Calculated properties

orthorhombic CrAu5 [Cmmm, orthorhombic] (at the lattice parameters of WAu5) was studied in DFT-PBEsol, where its density of states within about 0.2 eV of the Fermi level equals 0.401 states/eV per atom, its spin polarisation near the Fermi level equals 3.38 % and its largest spin moment on one atom equals 3.646 μB.

tetragonal ZrMg2Ga [I4/mmm, tetragonal] was studied in HSEsol, where its density of states within about 0.2 eV of the Fermi level equals 0.669 states/eV per atom, its mean Fermi velocity equals 4.524 10⁵ m/s, its elastic constant C11 equals 99.14 GPa, its elastic constant C12 equals 102.7 GPa, its elastic constant C13 equals 34.23 GPa and its elastic constant C33 equals 108.5 GPa.

orthorhombic NbVFe [Imma, orthorhombic] was studied in DFT-HSE06, where its density of states within about 0.2 eV of the Fermi level equals 0.485 states/eV per atom, its shear modulus (Hill average) equals 78.17 GPa, its Young's modulus (Hill average) equals 211.4 GPa, its Poisson's ratio (Hill average) equals 0.352, its longitudinal speed of sound in a polycrystal equals 6.480 km/s and its transverse speed of sound in a polycrystal equals 3.095 km/s.

Within WC, orthorhombic Zr2MgIn [Pmmm, orthorhombic] is found to have a density of states within about 0.2 eV of the Fermi level of 0.820 states/eV per atom and a mean Fermi velocity of 3.243 10⁵ m/s.